At the r2SCAN meta-GGA level, AlGaPt (space group F-43m) shows an E_form of -0.81 eV per atom. According to DFT (PBEsol), Mg2Zn2Se3Te on In2PAs at −0.3% strain, cation first, with As–Zn pairs has a strain magnitude in the barrier of 1.06 %. At the PBE level, Mo Σ5(210) with B and H shows an excess energy per unit grain boundary area of -1.32 J m⁻², an embrittling energy of -0.237 eV per solute and a GB excess volume of 0.563 angstrom. At the r2SCAN meta-GGA level, a PdSc3O(1 1 0) slab (space group Pm-3m) shows a vacuum work function of 2.90 eV. At the r2SCAN meta-GGA level, ZnBeO2 (space group Pna21) shows a V/N of 9.0 Å³ per atom. At the an independent-particle absorption spectrum (r2SCAN, shifted to HSE06's gap) level, Ge3SiO8 (space group P21/c) (gap: HSE06, wavelength: 589, thickness: 500) shows a theoretical absorption onset relative to the band gap of 0.86 eV, a n at 589 nm of 1.89 and an optical birefringence at 589 nm of 0.082. According to DFT (PBE), TlNi2Se2 (space group I4/mmm) has an E_form of -0.26 eV per atom. At the r2SCAN+rVV10 level, Mg3HgTe4 (space group P-43m) shows a V/N of 32.9 Å³ per atom.